Simulation summary

amorphous InGaZnO4, Ga atom (bonded to 4 O; 2.07 Å from the defect) at an O vacancy (charge +2; the missing O was bonded to 1 Ga and 3 Zn; nearest metals Zn at 2.1 Å, Zn at 2.1 Å, Ga at 2.1 Å, Zn at 2.3 Å and Ga at 3.1 Å) | HSE06 on r2SCAN geometries (remark: such values missed their lab check; a learned potential made the glass) | quadrupole coupling C_Q of ⁷¹Ga: 13.4 MHz